Computed values

Q: What does AM05 give for FeCo4Pd (P3m1)?
A: The density of states within about 0.2 eV of the Fermi level is 1.132 states/eV per atom, the spin polarisation near the Fermi level is -68.17 % and the largest spin moment on one atom is 2.415 μB.

Task: estimate the r²SCAN+rVV10 result for PtCo4 (Immm).
Answer: magnetic moment 1.60 μB per atom